When v_In⁰ in monoclinic Sc3In2AlN6 (No. 10) (24-atom supercell, referenced to the pure elements) is calculated with DFT (PBEsol) (remark: doubtful), the formation energy is 4.32 eV. When v_N⁰ (site 3 of 8) in monoclinic ordered In0.25Al0.75N (No. 6) (32-atom supercell, referenced to the pure elements) is calculated with HSE06 hybrid DFT (remark: doubtful: it includes the strain energy of another functional's geometry), the formation energy is 3.78 eV. We ran DFT-LDA on C_i⁰ in rhombohedral Mg5Y (No. 155) (Mg-rich environment, 24 atoms per supercell) (remark: doubtful: it includes the strain energy of another functional's geometry) and found that its formation energy is 1.28 eV. We ran DFT (PBEsol) on v_Rb⁰ (12-fold site) in cubic Rb3CoH6 (No. 225) (40-atom supercell, referenced to the pure elements) and found that its formation energy is 1.87 eV. We ran optB88-vdW on v_Fe⁰ (site 2 of 2) in angelellite (Fe4As2O11) (No. 2) (34-atom supercell, referenced to the pure elements) (remark: not the ground state; doubtful: it includes the strain energy of another functional's geometry) and found that its formation energy is 3.85 eV. When Y_i⁰ in monoclinic Y3Zn11 (No. 12) (Y-rich environment, 28 atoms per supercell) is calculated with DFT (PBEsol), the formation energy is 1.88 eV. When v_Ge⁰ (site 1 of 7) in orthorhombic Ge7C (No. 44) (Ge-rich environment, 32 atoms per supercell) is calculated with r2SCAN meta-GGA (remark: doubtful), the formation energy is 2.23 eV. We ran r²SCAN+D3(BJ) on a neutral Se vacancy (next to 6 Sc) in ScSbSeTe2 (C2/m) (30-atom cell, from the pure elements) and found that its formation energy is 4.61 eV.